{"compound": "amorphous InGaZnO4 of low density (5.24 g/cm³)", "system": "In atom (neighbours O at 2.08, 2.10, 2.21, 2.23, 2.29 and 2.63 Å; nearest metal Zn at 2.89 Å), defect-free, quenched sample 1", "method": "r²SCAN", "remark": "not checked against measurements; a learned potential made the glass", "ΔEB(In 1s, initial state) with respect to the pristine-film In average [eV]": 0.50}
{"compound": "clean W(110) surface", "system": "surface W atom (bonded to 10 W, and to O of the adsorbate; level with the adsorbate-free surface's top heavy atom; one of 5 alike) beside reacted O3 (split into 3 × O (on W)), adsorbate coverage of 0.88 per nm²", "method": "r2SCAN+rVV10", "remark": "other products may be lower", "shortest W–W bond length [Å]": 2.67, "maximum W–W bond length [Å]": 3.20, "surface–adsorbate W–O bond length [Å]": 2.03}